{"formula": "antifluorite sodium selenide", "xc": "DFT (PBEsol)", "Voigt-Reuss-Hill Poisson ratio ν_VRH": 0.248, "speed of sound (longitudinal, polycrystalline) [km s⁻¹]": 4.122, "S-wave velocity of the polycrystalline material [km s⁻¹]": 2.384, "ΘD (elastic) [K]": 266.1}